PET-OMat-S (machine-learned potential) predicts that a freestanding sheet of HfZr2STe5 [Cm, #8] (1L nanosheet) (remark: doubtful: it includes the strain energy of another functional's geometry) has a formation energy of -0.99 eV/atom. optB88-vdW predicts that Ag2Nb3Se6Te [Amm2, #38] (remark: doubtful: it includes the strain energy of another functional's geometry) has a formation energy of -0.65 eV/atom. r2SCAN predicts that Mg8SeTe7 [Pmm2, #25] has a formation energy of -1.10 eV/atom. rev-vdW-DF2 gives WVS4 [Pmma, #51] a formation energy of -0.99 eV/atom. r2SCAN+rVV10 gives a sheet of Mg3H4Si2O9 [P31m] (1 layer) a formation energy of -2.41 eV/atom. r2SCAN+D3(BJ)-ATM gives Zr2Pt2GaBi [I-42d, #122] a formation energy of -1.00 eV/atom. vdW-DF-cx gives Y2ZnIn [P4/mmm] (remark: doubtful: it includes the strain energy of another functional's geometry) a formation energy of -0.48 eV/atom. PBEsol predicts that Ti2Ta3Si4 [P2_1/c, #14] has a formation energy of -0.72 eV/atom. r2SCAN+D3(BJ) gives Ca4SO3Cl4 [C2, #5] a formation energy of -2.40 eV/atom. r2SCAN predicts that Pd5Pt3Si [Imm2, #44] has a formation energy of -0.19 eV/atom. rVV10 gives ZrSn4S10 [C2/m] a formation energy of -0.71 eV/atom. PBEsol gives Mg8Au2Cu4AlGa [P2/m, #10] a formation energy of -0.19 eV/atom. r2SCAN gives SnPtGe [F-43m, #216] a formation energy of -0.33 eV/atom. rev-vdW-DF2 predicts that In4Se3S [P1, #1] has a formation energy of -0.51 eV/atom. PBEsol+D3(BJ) gives In2Al3P5 [C2, #5] (remark: doubtful: it includes the strain energy of another functional's geometry) a formation energy of -0.36 eV/atom. BEEF-vdW gives Ta3Te2Se4 [Cm] a formation energy of -0.61 eV/atom. r2SCAN+SOC gives In3GaPSb3 [Cm, #8] (remark: doubtful: it includes the strain energy of another functional's geometry) a formation energy of -0.25 eV/atom. MACE-MPA-0 (machine-learned potential) predicts that CrMnCoSi [F-43m, #216] has a formation energy of -0.35 eV/atom. SCAN+rVV10 gives Hf2Pt [Fd-3m, #227] (remark: doubtful: it includes the strain energy of another functional's geometry) a formation energy of -0.98 eV/atom. HSE06 predicts that Ta3NbRu4 [P4/mmm, #123] has a formation energy of -0.46 eV/atom. HSE06 gives Ta3Ru3GeSi2 [P-62m] (remark: doubtful: it includes the strain energy of another functional's geometry) a formation energy of -0.69 eV/atom. LDA gives discandium carbide [P-3m1, #164] (remark: doubtful: it includes the strain energy of another functional's geometry) a formation energy of -0.47 eV/atom. r2SCAN predicts that MnV3Cr3Ru [Pmmm, #47] (remark: doubtful: a missing or small moment may come from starting with too little spin, or none) has a formation energy of -0.03 eV/atom. PBEsol gives LaMoO4 [I41/amd] a formation energy of -2.61 eV/atom.